Computed values

## Sr2SiO4 (I4/mmm)
WC results
formation energy: -2.9 eV per atom
observed: Sr2SiO4 (phase not stated): formation enthalpy -2270.5 kJ/mol, or -3.3617 eV/atom (298 K)

## RhCo2Nb3 (Cm)
MS2 results
electronic DOS in a window of about ±0.4 eV centered on the Fermi energy: 1.029 states/eV per atom

## BiLi (P63/mmc)
DFT (r2SCAN) results
a: 4.474 Å
c lattice constant: 5.344 Å
density ρ: 7.739 g/cm^3
average nearest-neighbor distance: 2.790 Å
observed: BiLi (tetragonal, P4/mmm): density 7.43 g/cm³ (X-ray)

## AlRuO3 (Pm-3m)
DFT (r2SCAN) results
atomic volume: 11 Å³/atom

## IrRe3 (Pm-3m)
PET-OMat-S (machine-learned potential) results
VRH shear modulus G: 171.7 GPa
E_Hill: 442.1 GPa
elastic stiffness constant C11: 491.7 GPa
elastic stiffness constant C12: 275.0 GPa
elastic stiffness constant C44: 233.7 GPa
Poisson's ratio (Voigt–Reuss–Hill average): 0.288

## In5CoY (P4/mmm)
hybrid DFT (HSE06) results
calculated energy band gap: 0.0 eV

## ReCl6 (P-31m)
rev-vdW-DF2 results
magnetic moment per atom: 0.1 μB per atom

## HgAgLa2 (Fm-3m)
hybrid DFT (HSE06) results
calculated energy band gap: 0.0 eV